cubic AlAs₄In₃ in P4̄3m, #215, Mg substituting for In (MgIn), alloy with an ordered atomic arrangement
functional: HSE06
distance from the Mg atom to its nearest neighbour, As (charge -1): 2.58 Å
displacement of the Mg atom from the lattice site (charge -1): 0.01 Å

lanthanum-doped o-HfO₂ (Pbcn), dopant content 6.25% of cation sites, compensating oxygen-vacancy content 1.56% of oxygen sites, 0 GPa, Hf₃₀La₂O₆₃ quasirandom supercell, single configuration
functional: r2SCAN+rVV10
mean Bader charge of La: 2.16 e
mean Bader charge of Hf: 2.73 e
mean Bader charge of O: -1.37 e

clean Si(001)-(2×1) surface, reaction SnH4(g) → SnH3* + H* (dissociative adsorption) at neighbouring atoms of two dimers in one row (bare Si and bare Si), 2.36 nm² slab cell
functional: rev-vdW-DF2//r2SCAN+rVV10
remark: r2SCAN+rVV10 missed its lab check on barriers; a barrierless path may exist; a state with two lone dangling bonds may have a lower, spin-polarized form
activation barrier (from the adsorbed state): 0.09 eV
transition-state energy (relative to the separated reactants): -0.52 eV
reverse barrier: 1.52 eV

zinc blende AlN with Ga on 50% of the cation sites, stress-free, one quasi-random Al24Ga24N48 cell
functional: r2SCAN
lattice constant a: 4.434 Å

reactant-side complex on the gas-phase pathway from Al(CH₃)₃ + cyclo[NHSiH₂NHSiH₂] to Al(NHSiH₂NHSiH₂CH₃)(CH₃)₂, singlet; second reactant: a molecular model of a silazane ring of two Si; surface modeled: silicon nitride
functional: r2SCAN-D4//ωB97X-D3(BJ)
remark: not checked against measurements; a structure keeps a stray imaginary mode
enthalpy at 298 K relative to the separated reactants: -86.5 kJ/mol

Cu(100) (clean surface), ordered monolayer of the phosphonic acid C11H25O3P (R-PO(OH)2 → RPO3H* + ½ H2, R = undecyl), 3.94 molecules/nm², 1 per cell
functional: BEEF-vdW on rev-vdW-DF2 geometries
remark: not checked against measurements
reaction energy per molecule (from the uncoated surface and the gas, negative if favourable): -1.87 eV
work function of the uncoated surface: 4.77 eV

the reaction NH* + O* → OH* + N* on Sc/Si-terminated ScSi(010) (axes c < a < b)
functional: r2SCAN+rVV10//rev-vdW-DF2
remark: the same calculation in rev-vdW-DF2 missed its lab check; the program warned about an electronic state; a lower minimum lies just before the saddle; the top lies below the separated reactants or products
activation barrier from the separately adsorbed reactants: 0.11 eV

uncovered Pt(111) substrate, one impact of a neutral 6.8 eV Xe atom, 45° off-normal incidence, aimed along a line 1.40 Å from one top-layer Pt atom and 1.12 Å from another, substrate temperature 0 K, depths relative to the highest substrate atom, negative above it
functional: r2SCAN molecular dynamics
remark: one trajectory, not a mean
kinetic energy of the slab (at 1.3 fs): 0.00 eV
kinetic energy of the slab (at 24 fs): 0.00 eV
kinetic energy of the slab (at 44.4 fs): 0.00 eV
kinetic energy of the slab (at 64.8 fs): 0.00 eV
kinetic energy of the slab (at 85.7 fs): 0.01 eV
kinetic energy of the slab (at 107.9 fs): 0.12 eV

Cl⁺ elimination from IrOCl₃⁺ in vacuum to yield IrOCl₂
functional: ωB97M-V//ωB97X-D3(BJ)
remark: not checked against measurements
dissociation energy at 0 K: 4.87 eV

reaction Ti(CH3)CpCl2* + H* → TiCpCl2* + CH4* on Al-terminated Al3Ti(110)
functional: RPBE//rev-vdW-DF2
remark: this method puts whole depositions too far uphill
reaction energy (each species adsorbed separately): -1.77 eV

amorphous InGaZnO4, O atom (neighbours Ga at 1.87 Å (which has 5 O), Zn at 2.03 Å (4 O), In at 2.13 Å (5 O); 3.3 Å from the defect) at an O vacancy (charge +1; the missing O was bonded to 3 In and 1 Zn; nearest metals In at 2.1 Å, In at 2.3 Å, In at 2.4 Å, Zn at 2.4 Å and Zn at 3.0 Å)
functional: LAK on r2SCAN geometries
remark: a learned potential made the glass; it may ionize in a larger cell; this form is never the stable one in HSE06
net s spin on the atom (in its PAW sphere): 0.005 electrons
net p spin on the atom (in its PAW sphere): 0.059 electrons

solid Ga(C3H9As)Cl3 (C3H9As has SMILES C[As](C)C), molecular solid, P21/m, 2 f.u. per primitive cell
functional: r2SCAN-D4//rev-vdW-DF2
remark: the same calculation in rev-vdW-DF2 missed its lab check on differences between like compounds
static sublimation energy (no vibrations): 113.6 kJ/mol
sublimation enthalpy at 298 K: 108.2 kJ/mol
D4 dispersion part of the static sublimation energy: 47.7 kJ/mol

gaseous VF4⁻, triplet, anion of: vanadium tetrafluoride
functional: ωB97X-D3(BJ)
Hirshfeld charge on the V atom: 0.42 e
Hirshfeld charge on each F atom: -0.35 e
Hirshfeld spin population on the V atom: 1.81
Hirshfeld spin population on each F atom: 0.05

hydroxylated α-Al2O3(0001), with 15.3 bridging OH per nm², band of the antisymmetric Mo-O stretch of O bonded to two Al and Mo (mixed with the bend of OH bonded to two Al; skeletal bend at Al bonded to six O; one mode per cell) at the reacting site after the step O-H* + O-MoF5* → (O)2MoF4* + HF (earlier: MoF6 binds at O-H and loses F as HF), 1.4 nm² cell
functional: rev-vdW-DF2
remark: the product may have lower forms
mean length of the stretching bonds: 1.858 Å

amorphous InGaO_x (In/Ga = 3/1), Ga atom (bonded to 4 O; 3.42 Å from the defect) at interstitial H (charge -1; as H on metal; nearest metals In at 1.8 Å, In at 1.9 Å, Ga at 3.1 Å, In at 3.2 Å and In at 3.4 Å)
functional: HSE06 on r2SCAN geometries
remark: such values missed their lab check; a learned potential made the glass; usually not the lowest form at this charge; includes a lasting rearrangement of the glass
quadrupole coupling C_Q of ⁷¹Ga: 14.9 MHz

O loss from RhO(acac)* to give Rh(acac)* and O* on Rh(211), acac: acetylacetonate
functional: optB88-vdW//rev-vdW-DF2
remark: the same calculation in rev-vdW-DF2 missed its lab check
activation barrier from the adsorbed reactant: 0.44 eV